DFT results

When Ag2SrS2 in P-3m1, No. 164 is calculated with DFT (r2SCAN), the density is 5.471 g/cm³, the mean distance to the nearest neighbour is 2.724 Å, the lattice constant a is 4.283 Å, the lattice constant c is 7.020 Å and the mean distance from the Sr site to its 6 nearest neighbours is 2.993 Å.
When Sc5YN6 in P-3m1, No. 164 is calculated with optB88-vdW, the density of states within about 0.4 eV of the Fermi level is 0.035 states/eV per atom.
When MnCuPt8 in P4/m is calculated with MACE-MPA-0 (machine-learned potential) (remark: not the ground state), the volume is 15.1 Å³/atom.
We ran r²SCAN+D3(BJ)+SOC on Al3Ga2As5 in I-4m2, No. 119 and found that its volume is 22.5 Å³/atom.
When NbLa2KO6 in C2/m, No. 12 ((001) plane strained biaxially by +1%) is calculated with DFT (r2SCAN), the energy relative to the unstrained cell is 1.951 meV/atom and the mean in-plane stress, positive in tension is 1.938 GPa.
We ran DFT (PBEsol) on Na2SiN2 in C2/m, No. 12 (lattice fixed to that of Na2CN2) and found that its computed smallest direct gap is 1.373 eV.
When wolframite indium orthotantalate in P2/c, No. 13 (uniaxially strained by +1% along [010]) is calculated with DFT (r2SCAN), the energy relative to the unstrained cell is 0.636 meV/atom and the uniaxial stress, positive in tension is 1.683 GPa.
When PbSn3Cl8 in Cm, No. 8 is calculated with TM (remark: doubtful: it includes the strain energy of another functional's geometry), the energy of mixing from PbCl2 and SnCl2 in the P21/m structure is 2.344 meV/atom.